Simulation summary

With r2SCAN+rVV10, we obtain for a surface Cu atom (bonded to 9 Cu, and to S of the adsorbate; 0.1 Å above the adsorbate-free surface's top heavy atom; one of 2 alike) beside intact adsorbed Et2S on pristine Cu(111) (areal coverage of 1.14 per square nanometer) a shortest Cu–Cu bond length of 2.49 Å, a longest Cu–Cu bond length of 2.61 Å and an interatomic distance of the Cu-S bond (substrate to adsorbate) of 2.29 Å.